Simulation summary

Crystal & Case & Method & Nearest nonbonded approach of adsorbate N to surface N [Å] & Largest change in d(N–N) from the free to the adsorbed molecule [Å] \\
\hline
N$_2$ adsorbate on NH$_2$/NH-terminated β-Si$_3$N$_4$(0001) (6.0 NH$_2$ nm⁻², 6.0 NH nm⁻²) & undissociated, 0.67 molecules/nm² & r2SCAN+rVV10 & 3.27 & 0.001 \\